Au (Fm-3m), free-standing 1.24 nm thick (100) film, 6 atomic layers, 300 K, current along [011] by PBEsol on rescaled r2SCAN geometries (remark: not checked against measurements) => width-normalized ballistic conductance at ΔEF = -0.2 eV 13.5 G₀/nm, width-normalized ballistic conductance at ΔEF = -0.1 eV 13.5 G₀/nm, width-normalized ballistic conductance at ΔEF = +0.1 eV 13.8 G₀/nm, width-normalized ballistic conductance at ΔEF = +0.2 eV 14.2 G₀/nm